Ta2FeAl3 (P63/mmc) was studied in r2SCAN, where its mean energy for a set of vacant lattice sites equals 2.35 eV.
CaPt4In6 intermetallic (I-42m) was studied in r2SCAN, where its formation energy per atom equals -0.7 eV/atom.
The (1 1 0) facet of sodium lead sulfide Na2Pb2S3 (C2/m) was studied in r2SCAN+rVV10, where its surface formation energy equals 0.3 J/m2.
Within r2SCAN, Li3Pd13 intermetallic (Amm2) is found to have an incompressibility of 143 GPa.
Ni31Ga intermetallic (I4/mmm) was studied in r2SCAN, where its ρ equals 9.25 g cm⁻³, its ΔE vs. competing phases equals 9 meV atom⁻¹, its E_coh equals 4.62 eV/atom and its total DOS at the Fermi energy equals 1.23 per eV per atom.
Ta4Nb2W3 intermetallic (I4/mmm) was studied in r2SCAN, where its G-modulus equals 50 GPa and its elastic modulus equals 140 GPa.
the bismuth niobium vanadium oxide Bi3Nb12VO36 (P1) was studied in r2SCAN, where its ρ equals 5.88 g cm⁻³, its ΔE vs. competing phases equals 33 meV atom⁻¹ and its E_coh equals 6.32 eV/atom.
Within r2SCAN, the (2 2 1) facet of LaAl3 (lanthanum trialuminide) (Pm-3m) is found to have a work function Φ of 3.5 eV.